Ti$_3$Pd$_2$PtIn$_3$ (P$\bar{6}$2m, hexagonal) | DFT (PBEsol) (remark: doubtful: the cell and its end members may not have kept one structure) | energy of mixing from TiPdIn and TiPtIn in the P-62m structure 29.48 meV/atom